First-principles data

We ran binary-encounter-Bethe (BEB) theory on Hartree-Fock orbitals with an ωB97M-V threshold on gaseous Cu(PMe3) (name: (trimethylphosphine)copper) (remark: not checked against measurements; Hartree-Fock's electronic state may differ from DFT's) and found that its σ_ion (total, electron impact, 8 eV) is 1.75 Å², its σ_ion (total, electron impact, 10 eV) is 2.57 Å², its σ_ion (total, electron impact, 12 eV) is 3.24 Å², its σ_ion (total, electron impact, 15 eV) is 4.32 Å², its σ_ion (total, electron impact, 20 eV) is 6.96 Å² and its σ_ion (total, electron impact, 30 eV) is 11.1 Å².
We ran DFT-PBEsol on randomly distributed substitutional Si on Ti sites in TiSi2 (titanium disilicide) in Cmcm (3.0 per 100 lattice sites, or 9% of the Ti sites) (remark: many defects may have changed form on relaxing) and found that its electronic density of states at the Fermi energy, N(E_F) is 0.30 states/(eV atom).
We ran r2SCAN+rVV10//rev-vdW-DF2 on the elementary step SiH2OC(CH3)(CHC(CH3)(O))* → SiHOC(CH3)(CHC(CH3)(O))* + H* over the Mo(111) slab (remark: not checked against measurements) and found that its reaction energy for separately adsorbed reactants and products is -0.23 eV.
We ran PBEsol ΔSCF on HSE06 geometries on an O atom (bonded to 2 Si at 1.62 to 1.64 Å with an angle of 142°; 0.2 Å into the amorphous HfO2 from the SiO2/HfO2 interface nearest the channel's lower face) in a stack of HfO2/SiO2 on Si(001) (model 2) (remark: atoms' shifts narrowly missed their lab check; one small model of the interface; includes this model's interface dipole) and found that its O 1s binding energy shift with respect to the average peak position within the amorphous SiO2 on the upper surface of the channel is -0.35 eV, its initial-state term of the O 1s XPS chemical shift, measured from the mean peak position within the amorphous SiO2 layer on the upper channel surface is -0.35 eV and its final-state contribution to the O 1s core-level shift relative to the mean line inside the amorphous SiO2 on the upper face of the channel is 0.00 eV.
We ran r2SCAN+rVV10//rev-vdW-DF2 on the reaction vtms* → Si(CH3)2(CHCH2)* + CH3* on Cu(111) (vtms: vinyltrimethylsilane, SiC5H12) (remark: not checked against measurements) and found that its reaction energy for separately adsorbed reactants and products is 0.13 eV.
We ran collision-limit rate theory on PBE0-D3(BJ)//ωB97X-D3(BJ) on the ligand-exchange pathway from MoO2Br2 + BH3 to MoH(O)2Br + BH2Br in the gas phase (remark: not checked against measurements; no saddle was found, and the real rate may be far lower) and found that its upper bound on log10(k_∞/cm³ molecule⁻¹ s⁻¹) at 100 °C is -14.5, its upper bound on log10(k_∞/cm³ molecule⁻¹ s⁻¹) at 200 °C is -13.1, its upper bound on log10(k_∞/cm³ molecule⁻¹ s⁻¹) at 300 °C is -12.2 and its upper bound on log10(k_∞/cm³ molecule⁻¹ s⁻¹) at 400 °C is -11.5.
When the gas-phase dissociation ZnMe(GeH3) → ZnMe + GeH3 is calculated with ωB97M-V//ωB97X-D3(BJ) (remark: not checked against measurements), the bond dissociation energy (BDE) at 0 K is 2.90 eV.
We ran LAK on r2SCAN geometries on a Ga atom (bonded to 4 O at 1.85 to 1.90 Å) in amorphous 3:1:2 indium-gallium-zinc oxide (defect-free, quenched sample 1) (remark: such values missed their lab check; a learned potential made the glass) and found that its gallium-71 quadrupolar coupling C_Q is -16.1 MHz.
When the reaction CHOH* → COH* + H* on Al/Sc-terminated Al3Sc(111) is calculated with harmonic transition-state theory on optB88-vdW//rev-vdW-DF2 (remark: the same calculation in rev-vdW-DF2 missed its lab check on barriers), the log10 of the forward rate coefficient in s⁻¹ at 200 °C is 0.5, the log10 of the forward rate coefficient in s⁻¹ at 300 °C is 2.8, the log10 of the forward rate coefficient in s⁻¹ at 400 °C is 4.5 and the log10 of the site-normalized backward rate constant in s⁻¹ at unit coverages, 300 °C is 6.4.
We ran HSE06 on r2SCAN geometries on H-doped SnO2 (P42/mnm, 1.56% of O sites substituted, 8.6×10²⁰ cm⁻³) (periodic array of neutral dopants, at the undoped r2SCAN lattice, no spin-orbit coupling) (remark: not checked against measurements) and found that its M_rms·V_cell for dopant scattering of electrons (q = 0.66 Å⁻¹, states 1.28 eV from E_c) is 200 eV Å³.
When SiH3 adsorbate on the (101) surface of α-cristobalite SiO2 bearing 2.4 Me3SiO– and 2.4 OH groups per nm² (coverage 0.61 per nm², intact) is calculated with r2SCAN+rVV10 (remark: distant slab atoms move, so it may depend on the cell's size; one of several forms of this termination; at best metastable, as a reacted form is lower in r2SCAN+rVV10), the shortest nonbonded Si···H distance between adsorbate Si and surface H is 2.90 Å and the largest adsorption-induced change in Si-H bond length is 0.003 Å.
When Mg/Nb co-substituted wurtzite GaN with cation-site fractions of 33.3% Mg and 16.7% Nb (stress-free, one quasi-random Ga24Mg16Nb8N48 cell, lowest unconstrained path found for polarization reversal in 48 formula units) is calculated with DFT-PBEsol (remark: not checked against measurements), the switching barrier E_b is 53.1 meV per formula unit.
We ran HSE06 on r2SCAN geometries on an O atom (bonded to 4 In at 2.15 to 2.30 Å) in amorphous 10:1:1 indium-gallium-zinc oxide (defect-free, quenched sample 3) (remark: such values missed their lab check; a learned potential made the glass) and found that its ¹⁷O quadrupolar coupling constant C_Q is 1.41 MHz.
When an isolated neutral F–Fe atom pair (lowest electronic state found, head-on collision, by centre-of-mass energy) is calculated with scalar-relativistic MP2 (remark: not checked against measurements), the classical turning point at 1000 eV is 0.3916 Å and the classical turning point at 3000 eV is 0.2454 Å.
When the reaction Ni(iPr-amd)2* → Ni(CH3CH(CH2)NC(CH3)NCH(CH3)CH3)(iPr-amd)* + H* on Al/Ni-terminated NiAl(110) precovered with 12.2 Al per nm² (1.64 nm² cell, iPr-amd: N,N'-diisopropylacetamidinate) is calculated with RPBE//rev-vdW-DF2 (remark: the surface itself rearranges; the clean surface was searched harder than the layer; it binds differently on the clean surface), the change in transition-state energy from the clean surface, with both energies relative to the gas is -1.49 eV.
We ran ωB97M-V//ωB97X-D3(BJ) on the breakup of the free AuBr⁺ molecular ion into atomic gold and Br⁺ (remark: not checked against measurements; includes a large, rough spin-orbit shift) and found that its fragmentation energy at 0 K is 4.59 eV.
We ran r2SCAN+rVV10 on a slab model of the tetragonal HfO2 (101) surface (P42/nmc, free-standing, 5 cation layers) (indexed on a 3.6 × 3.6 × 5.2 Å cell, 2×1 cell, bare) (remark: not checked against measurements; the k-mesh can miss a band edge) and found that its E_vac − E_VBM averaged over both surfaces is 7.16 eV, its electron affinity averaged over both surfaces is 2.38 eV and its calculated band gap (counting any surface states) is 4.8 eV.
When a C vacancy near the interface of SiO2 on 4H-SiC(1-100) (5.6 Å into the 4H-SiC from interface 1, at a site bonded to 4 Si) is calculated with DFT-HSE06 (remark: one site in one model; this method missed its lab check), the Fermi contact coupling of 29Si at the atom carrying the most spin, charge state -3 is -282.3 MHz.
When gaseous Si(OMe)3(OCH2CF3)⁺ (doublet, cation of: trimethoxy(2,2,2-trifluoroethoxy)silane) is calculated with ωB97X-D3(BJ), the net Hirshfeld charge on the Si atom is 0.60 e, the lowest net charge (Hirshfeld) on an individual methoxido ligand is -0.01 e, the most positive Hirshfeld partial charge on a single methoxide ligand is 0.41 e, the Hirshfeld charge on the 2,2,2-trifluoroethoxo ligand is 0.00 e, the integrated spin density on the Si atom (Hirshfeld partitioning) is 0.01 and the lowest net spin population on one methoxy moiety from Hirshfeld partitioning is 0.03.
When methoxo(methyl)bis(methylcyclopentadienyl)hafnium adsorbed on a full inhibitor layer of trimethoxy(propyl)silane (bound by Si(nPr)(OMe)3 → SiC6H15O3* + ½ H2; 1.9 per nm²) on Ru(0001) (clean surface) (1.57 nm² cell) is calculated with transition-state theory on rev-vdW-DF2//r2SCAN+rVV10 (remark: not checked against measurements; with estimated vibrations), the common logarithm of k_des in s⁻¹ for the molecularly adsorbed species leaving intact at 150 °C is 12.0.
When the dissociation of an isolated ScCl2I molecule into ScClI and Cl⁻ upon capture of a free electron is calculated with r2SCAN-D4//ωB97X-D3(BJ) (remark: not checked against measurements), the thermochemical onset at 0 K is 1.63 eV.
We ran r2SCAN+rVV10 with HSE06 band edges on a silicon interstitial defect in monoclinic arsenic(III) telluride (in the growth that favours it most, with chemical potentials relative to the elements of -0.28 eV for Si) (remark: a lower state may be missing; the guest may have taken a host atom's site; not checked against measurements) and found that its ΔE_f(q = 0) with the Fermi energy at the VBM is 1.27 eV.
When the gas-phase reaction Be(NEt2)2 → BeH(NEt2) + EtN=CHMe is calculated with CCSD(T)//PBE0-D3(BJ) (remark: not checked against measurements), the reaction enthalpy at 298 K is 170.0 kJ mol⁻¹.
We ran scalar-relativistic Hartree-Fock on an isolated neutral Sn–Xe atom pair (lowest electronic state found, head-on collision, by centre-of-mass energy) (remark: not checked against measurements) and found that its classical turning point at 1 eV is 2.713 Å, its classical turning point at 3 eV is 2.366 Å, its classical turning point at 10 eV is 1.992 Å, its classical turning point at 30 eV is 1.654 Å, its classical turning point at 100 eV is 1.298 Å and its classical turning point at 300 eV is 1.019 Å.
We ran binary-encounter-Bethe (BEB) theory on Hartree-Fock orbitals with an ωB97M-V threshold on gaseous MoO(OH)2 (name: dihydroxooxomolybdenum) (remark: not checked against measurements; Hartree-Fock's electronic state may differ from DFT's; a ground state's spin is unsure) and found that its σ_ion (total, electron impact, 70 eV) is 8.72 Å², its σ_ion (total, electron impact, 100 eV) is 8.95 Å², its σ_ion (total, electron impact, 200 eV) is 7.71 Å², its σ_ion (total, electron impact, 500 eV) is 4.84 Å² and its σ_ion (total, electron impact, 1000 eV) is 3.02 Å².
When CaSi2 (calcium disilicide) in R-3m (0.2 at.% excess Si) is calculated with RPBE + dilute-defect thermodynamics (remark: the same calculation in r2SCAN missed its lab check on diffusion in compounds; a lower path may exist; may not be converged with the cell's size), the E_a = E_f + E_m for diffusion along [001] mediated by Ca antisite-vacancy pairs at 300 °C, effective value is 8.06 eV.
When HF attack on a Si(CH2SiH3)(OH)2-NHSiH3 cluster representing SiCN with Si–N bond rupture in aqueous medium (3 further explicit waters, etchant at 1 mol/L, associative path) is calculated with LC-ωPBE-D3(BJ)/SMD//B3LYP-D4 (remark: this method missed its lab check; the change with temperature is unreliable; ωB97M-V's Si-N barriers are far below those from measured etch rates), the lg(k/s⁻¹) per bond from Eyring theory at 80 °C and c(etchant) = 1 mol/L is 3.4.
We ran r2SCAN+rVV10 on a free-standing (111) film of 5 cation layers cut from polar orthorhombic (Pca21) Hf0.5Zr0.5O2 (polar axis c, Hf and Zr in alternate planes, at -3% biaxial strain, with 1 × (OH⁻ added on the positive face and H⁺ added on the negative face) per 43 Å² cell) (remark: not checked against measurements; sensitive to the arrangement of H; the k-mesh can miss a band edge) and found that its electron affinity (EA) based on the bulk conduction band edge, on the face with positive polarisation charge is 2.13 eV and its depth of the bulk conduction band minimum below the vacuum level of the negative polar face is 2.06 eV.
We ran transition-state theory on r2SCAN+rVV10 on the reaction [C4H12NSi]* + Mo(MeCp)(CO)2(NO) → [C4H12NSi]Mo(MeCp)(CO)(NO)* + CO (Mo(MeCp)(CO)2(NO) = dicarbonyl(methylcyclopentadienyl)(nitrosyl)molybdenum) at a full inhibitor layer of bis(dimethylamino)dimethylsilane (bound by SiMe2(NMe2)2 + H* → SiC4H12N* + C2H7N; 1.8 per nm²) on amorphous Al2O3 with 7.2 OH/nm² (1.11 nm² cell, gas at 10 Pa) (remark: not checked against measurements; one patch of a glass that a learned potential made; the slab has a lower form; with estimated vibrations) and found that its activation energy from the local Arrhenius slope for gaseous product desorption at 250 °C is 0.10 eV, its log10 of the prefactor of desorption of the gaseous product in s⁻¹ at 250 °C is 13.8 and its log10(k_des/s⁻¹) of the gaseous product at 250 °C is 12.8.
When HF attack on an In(OH)2(H2O)-PH2 cluster representing InP with In–P bond rupture in aqueous medium (3 further explicit waters, etchant at 1 mol/L, a path on which the metal first binds the new group) is calculated with ωB97M-V/C-PCM//B3LYP-D4 (remark: this method missed its lab check; the metal has fewer neighbors than in many solids, so may react far more easily than its film; the metal may hold too few waters; ωB97M-V's barriers on metals are below measured ones), the free energy of activation ΔG_act (25 °C, max. rise from reactants or any prior minimum, even off-path) is 92.6 kJ mol⁻¹ and the lg(k/s⁻¹) per bond from Eyring theory at 25 °C and c(etchant) = 1 mol/L is -3.4.
We ran DFT-HSE06 on Bi on Ga's site in wurtzite GaN in P63mc and found that its E_ZPL (electron capture, initial charge +2) is 1.83 eV, its E_rel (e⁻ capture at q = +2) is 0.65 eV, its mean energy of the phonons coupled to electron capture by a center of charge +2 is 79 meV, its lower-bound Huang-Rhys factor for capture of an electron by the defect with charge +2 is 8.2, its classical electron capture barrier for charge state +2 is 0.54 eV and its photoluminescence peak energy for radiative recombination of a conduction-band electron with the defect in charge state +2 is 1.18 eV.
We ran r2SCAN+rVV10//rev-vdW-DF2 on the surface reaction HCHO_ads → HCO_ads + H_ads on IrAl(110), Al/Ir termination (remark: the same calculation in rev-vdW-DF2 missed its lab check) and found that its activation energy from the adsorbed reactant is 0.66 eV and its E_a,app (from the gas-phase reactant) is -0.93 eV.